Calculated properties

awaruite (Ni3Fe) by DFT (PBEsol) (remark: doubtful) -> average Fermi velocity 3.251 10⁵ m/s
tetragonal CuSnO2 (space group P4mm, no. 99) by rev-vdW-DF2 -> average Fermi velocity 3.664 10⁵ m/s
hcp technetium (space group P63/mmc, no. 194) by revPBE (remark: doubtful) -> average Fermi velocity 5.068 10⁵ m/s
fcc metallic silver by PBE+D3(BJ) -> average Fermi velocity 14.12 10⁵ m/s
hcp Cd (space group P63/mmc) by DFT (LDA) (remark: doubtful) -> average Fermi velocity 12.12 10⁵ m/s
GaAlSb2 (space group Cm) by DFT (r2SCAN) (remark: doubtful) -> average Fermi velocity 10.12 10⁵ m/s
B2 cobalt monoaluminide (space group Pm-3m, no. 221) by DFT (PBEsol) (remark: doubtful) -> average Fermi velocity 2.944 10⁵ m/s
trigonal barium silicide by DFT (r2SCAN) (remark: doubtful) -> average Fermi velocity 5.709 10⁵ m/s